Simulation summary

DFT-PBEsol run on orthorhombic Sc₂Se₃ (scandium(III) selenide) (Fddd), (001) slab, 11.4 Å slab finished: E_surf = 0.5 J/m²
DFT-PBEsol run on orthorhombic Pd₄InSb₃ (010) (Imm2), 5.6 Å slab finished: E_surf = 1.3 J/m²
r2SCAN+SOC run on tetragonal Cu₂Pt (001) (I4₁/amd), 11.1 Å slab finished: E_surf = 1.9 J/m²
DFT (r2SCAN) run on rhombohedral Zn₂Ca₂SrSi₂ (112̄0) (R3̄m), 8.3 Å slab finished: E_surf = 1.0 J/m²
DFT-PBEsol run on tetragonal Ru₃VSi₂ (110) (P4/mmm), 6.2 Å slab finished: E_surf = 2.2 J/m²
MACE-MPA-0 (machine-learned potential) run on tetragonal Cu₃Au₅ (110) (P4/mmm), 8.0 Å slab finished: E_surf = 1.0 J/m²
PET-MAD-S 1.6+D3(BJ) (machine-learned potential) run on hexagonal ZnKP (112̄0) (P6₃/mmc), 6.1 Å slab finished: E_surf = 0.8 J/m²
DFT-PBEsol run on tetragonal Nb₄BSi (101) (P4/mcc), 7.6 Å slab finished: E_surf = 2.9 J/m²
DFT (r2SCAN) run on rhombohedral Ni₅PtCo (112̄0) (R3m), 5.1 Å slab (remark: doubtful: it includes the strain energy of another functional's geometry) finished: E_surf = 2.2 J/m²
DFT (r2SCAN) run on rhombohedral Co₃Nb (0001) (R3̄m), 14.4 Å slab (remark: doubtful) finished: E_surf = 2.1 J/m²
GAM run on monoclinic Cd₂Pb₂S₃Te (010) (Cm), 6.1 Å slab (remark: doubtful: it includes the strain energy of another functional's geometry) finished: E_surf = 0.1 J/m²
PET-OMAD-S+D3(BJ) (machine-learned potential) run on RbAu2AsS4 (I222), (100) surface, 9.3 Å film finished: E_surf = 0.6 J/m²
DFT (LDA) run on trigonal U₂AsN₂ (112̄0) (P3̄m1), 5.7 Å slab finished: E_surf = 1.8 J/m²
DFT-PBEsol run on tetragonal SnMgCs₂Te₄ (100) (I4̄2m), 4.5 Å slab finished: E_surf = 0.2 J/m²
WC run on Ta8Ag (I4/mmm), (100) surface, 9.6 Å film (remark: doubtful: it includes the strain energy of another functional's geometry) finished: E_surf = 3.4 J/m²
r2SCAN+SOC run on monoclinic BiCa₂F (001) (P2₁/c), 3.4 Å slab (remark: doubtful: it includes the strain energy of another functional's geometry) finished: E_surf = 0.5 J/m²
DFT (r2SCAN) run on cubic FeVTa₂ (110) (Fm3̄m), 8.7 Å slab finished: E_surf = 2.8 J/m²
r2SCAN+SOC run on tetragonal Pt₄BaSi₄ (001) (I4/m), 9.2 Å slab (remark: doubtful: it includes the strain energy of another functional's geometry) finished: E_surf = 1.1 J/m²
hybrid DFT (HSE06) run on rhombohedral BiLuO₃ (112̄0) (R3c), 8.8 Å slab finished: E_surf = 1.0 J/m²
DFT-PBEsol run on TbPdIn (P-62m), (10-10) surface, 6.6 Å film finished: E_surf = 1.4 J/m²
MACE-MPA-0 (machine-learned potential) run on beta-potassium borohydride (100), 9.3 Å slab finished: E_surf = 0.3 J/m²
DFT (LDA) run on Ti2Ni2GeSi (Pmc21), (010) surface, 14.0 Å film (remark: doubtful: it includes the strain energy of another functional's geometry) finished: E_surf = 2.8 J/m²
PET-OMat-S+D3(BJ) (machine-learned potential) run on trigonal PbCa₂Br₆ (101̄0) (P3̄1m), 6.3 Å slab finished: E_surf = 0.4 J/m²
DFT (r2SCAN) run on orthorhombic Mo₂N (dimolybdenum nitride) (Pmmn), (100) slab, 7.2 Å slab finished: E_surf = 2.8 J/m²